Compound	Symmetry	Case	Functional	Result
Pd2MnSn	Fm-3m	-	DFT-r2SCAN	d_NN(Pd–Mn) 2.77 Å; d_NN(Pd–Sn) 2.77 Å
ScCoSm₂O₆	P2₁/c	Sc-on-Sm antisite defect, at the allowed chemical potentials that minimize its formation energy	r2SCAN with HSE06 band edges	formation energy (charge 0, Fermi level at VBM) 0.96 eV